Computed values

When an O atom (bonded to 1 In, 1 Ga and 1 Zn at 1.83 to 2.08 Å) in amorphous InGaZnO4 cooled from the melt at 270 K/ps (defect-free, quenched sample 1) is calculated with r²SCAN (remark: such values missed their lab check; a learned potential made the glass), the ¹⁷O QCC (C_Q) is 4.79 MHz and the ηQ is 0.47.